formula & space group & system & functional & ΔE_f [eV] \\
\hline
V₃SiC & Pnma & neutral Si vacancy, 40-atom simulation cell, with respect to the elemental phases & PET-OMat-S (machine-learned potential) & 3.2 \\
Nb₁₁Mo & C2/m & neutral Nb vacancy (site 4 of 5), 36-site supercell, μ_Mo at the Mo-rich limit & SevenNet-l3i5 (machine-learned potential) & 2.7 \\
CaBi2SnO6 & R3 & neutral O vacancy (3-fold site), 40-atom cell, from the pure elements & DFT (r2SCAN) & 4.0 \\
InGa3N4 & P-4m2 & neutral Ga-on-In antisite, 32-atom cell, from the pure elements & DFT (r2SCAN) & -1.2 \\